First-principles data

Compound & System & Functional & Remark & Static dielectric constant perpendicular to c at fixed strain & ε$_∥$(0) for E ∥ c at fixed strain \\
\hline
wurtzite Al$_{0.75}$Sc$_{0.25}$N with 2.08% La on the cation sublattice & unstressed, disorder represented by a single Al$_{35}$Sc$_{12}$LaN$_{48}$ quasirandom cell & PBEsol & - & 10.07 & 13.42 \\
wurtzite ZnO with 16.7% Sr on the cation sublattice & unstressed, disorder represented by a single Zn$_{40}$Sr$_8$O$_{48}$ quasirandom cell & LDA & not checked against measurements & 9.41 & 10.55 \\
wurtzite ZnO & (0001) film at +2% biaxial strain & PBEsol & not checked against measurements & 10.48 & 11.36 \\
wurtzite AlN with 6.25% B on the cation sublattice & unstressed, disorder represented by a single Al$_{45}$B$_3$N$_{48}$ quasirandom cell & r²SCAN+rVV10 & - & 8.08 & 9.44 \\